La₂LiSbO₆ (010) surface [No. 14], film 8.6 angstroms in thickness
functional: HSEsol+SOC
E_vac − E_VBM: 6.5 eV

Mo₃S₂Se₄, neutral V_Mo (next to 1 S and 5 Se) in a sheet, simulation box of 27 atoms
functional: LDA
remark: doubtful
E_vac − E_VBM: 5.1 eV

AlGa₂PAs₂ (010) surface [No. 44], film 5.9 angstroms in thickness
functional: HSE06
E_vac − E_VBM: 5.9 eV

WCa₂O₅ (001) surface [No. 5], film 10.7 angstroms in thickness
functional: r2SCAN
E_vac − E_VBM: 5.6 eV

CrCu₂Se₄ [No. 111], 2D sheet, number of layers: 2
functional: vdW-DF-cx
E_vac − E_VBM: 5.0 eV

Sn₂Pb₃Se₅ (112̄0) surface [No. 166], film 8.5 angstroms in thickness
functional: HSE12
E_vac − E_VBM: 4.8 eV

ordered Si₀.₅Ge₀.₅ (001) surface [No. 69], H-terminated 14.6 Å slab
functional: HSEsol
E_vac − E_VBM: 4.6 eV

MoWSSe₃ [No. 10], 2D sheet, 1L
functional: r²SCAN+rVV10
remark: doubtful
E_vac − E_VBM: 5.4 eV

GaRhSe₃, 2D sheet
functional: HISS
E_vac − E_VBM: 6.4 eV

thorium nitride chloride (ThNCl) [No. 129], (101)-oriented surface, film 10.5 angstroms in thickness
functional: HSE12+SOC
E_vac − E_VBM: 5.7 eV

LaCN₂F (110) surface [No. 11], film 12.6 angstroms in thickness
functional: HSE06
E_vac − E_VBM: 6.0 eV

Zn₃HgS₃Se (112̄0) surface [No. 160], film 3.9 angstroms in thickness
functional: HISS
E_vac − E_VBM: 6.9 eV